First-principles data

Mn5Ga2Si (space group I4/mmm) by DFT (r2SCAN) (remark: metallic, and in good metals electrons carry most of the heat) -> κ$_{e}$ at 300 K (Wiedemann–Franz, PBEsol) 29 W/(m K), B/G ratio 1.50, longitudinal acoustic velocity 5.80 km/s, transverse wave speed c$_{T}$ 3.45 km/s, Debye-averaged speed of sound 3.82 km/s, Debye temperature θ$_{D}$ 485 K, amorphous limit of the lattice thermal conductivity 1.3 W/(m K)